Calculated properties

- monoclinic ZnCdC2N4 (P2/m, monoclinic): RPA@r2SCAN energy relative to the composition-weighted average of CdCN2 and ZnCN2 in their R-3m forms 13.53 meV per atom
- Zn2CdC3N6 (C2/m): HSE06 hybrid DFT (remark: doubtful: it includes the strain energy of another functional's geometry) energy relative to the composition-weighted average of CdCN2 and ZnCN2 in their R-3m forms 9.451 meV per atom